First-principles data

monoclinic HfO2, V(O)-Nb(Hf) associate, charge -2, spin 1/2, on the O site with 4 Hf at a mean 2.20 Å, about C1 symmetry, nucleus: Hf with 6 O at 2.07 to 2.26 Å, 3.14 Å from the atom with the most spin by DFT-HSE06 (remark: hardly checked against measurements for such a metal; the isotropic part lacks core polarization) → smallest-magnitude principal value of the ¹⁷⁷Hf hyperfine tensor -29.2 MHz, ¹⁷⁷Hf A-tensor eigenvalue of intermediate magnitude -31.8 MHz, ¹⁷⁷Hf principal hyperfine coupling constant (largest in magnitude) -34.5 MHz